First-principles data

1. La2CuAuIn6 (Amm2, No. 38): HSE06 transverse wave speed c_T in a polycrystalline solid 1.942 km s⁻¹, Debye temperature (elastic) 221.6 K
2. ordered K0.25Rb0.75LiTe (I4mm, No. 107): PBEsol transverse wave speed c_T in a polycrystalline solid 1.749 km s⁻¹, Debye temperature (elastic) 184.6 K